Calculated properties

When the etch step (*Ge)(*GeF)GeF2 + HF(g) → (*GeF)GeF3 + *GeH (HF breaking the Ge-Ge back bond; once the site has reacted with 1 F2) on Ge(110), with one F on each top Ge atom (1.36 nm² cell) is calculated with transition-state theory on rev-vdW-DF2//r2SCAN+rVV10 (remark: r2SCAN+rVV10 missed its lab check on barriers), the log10 of the rate of crossing the barrier in s⁻¹ (from the gas at 1 Torr, per free site, 25 °C) is -8.7, the log10 of the rate of crossing the barrier in s⁻¹ (from the gas at 1 Torr, per free site, 250 °C) is -4.0, the log10 of the rate of crossing the barrier in s⁻¹ (from the gas at 1 Torr, per free site, 600 °C) is -1.4, the log10 of the rate constant of crossing the barrier in s⁻¹ (from the adsorbed state, 25 °C) is -4.8, the log10 of the rate constant of crossing the barrier in s⁻¹ (from the adsorbed state, 250 °C) is 2.3 and the log10 of the rate constant of crossing the barrier in s⁻¹ (from the adsorbed state, 600 °C) is 6.1.

When the reaction O-VO(OiPr)2* + H → O-VO(OiPr)* + iPrOH (ligand's removal by a hydrogen atom; following O-H* + VO(OiPr)3 → O-VO(OiPr)2* + iPrOH; the grafted V is bonded to one O of the surface) on hydroxylated α-cristobalite SiO2(101) with 4.9 single silanols per nm² (1.63 nm² surface cell) is calculated with transition-state theory on r2SCAN+rVV10 (remark: not checked against measurements), the log10 of the rate of crossing the barrier in s⁻¹ (from the gas at 1 Torr, per free site, 100 °C) is 3.4, the log10 of the rate of crossing the barrier in s⁻¹ (from the gas at 1 Torr, per free site, 200 °C) is 3.8, the log10 of the rate of crossing the barrier in s⁻¹ (from the gas at 1 Torr, per free site, 300 °C) is 4.1 and the log10 of the rate of crossing the barrier in s⁻¹ (from the gas at 1 Torr, per free site, 400 °C) is 4.2.

When the reaction SiHCl3(g) → SiCl3* + H* (dissociative adsorption) at facing atoms of two dimer rows (bare Si and bare Si) on clean Si(001)-2×1 (2.36 nm² cell) is calculated with transition-state theory on HSE06-D3(BJ)//r2SCAN+rVV10 (remark: r2SCAN+rVV10 missed its lab check on barriers; a bare dimer is flat rather than buckled in some state; a spin crossing wasn't calculated), the log10 of the rate of crossing the barrier in s⁻¹ (from the gas at 1 Torr, per free site, 400 °C) is -0.8, the log10 of the rate of crossing the barrier in s⁻¹ (from the gas at 1 Torr, per free site, 600 °C) is -0.1, the log10 of the rate of crossing the barrier in s⁻¹ (from the gas at 1 Torr, per free site, 800 °C) is 0.4, the log10 of the rate of crossing the barrier in s⁻¹ (from the gas at 1 Torr, per free site, 1000 °C) is 0.8, the log10 of the rate constant of crossing the barrier in s⁻¹ (from the adsorbed state, 400 °C) is 6.0 and the log10 of the rate constant of crossing the barrier in s⁻¹ (from the adsorbed state, 600 °C) is 7.5.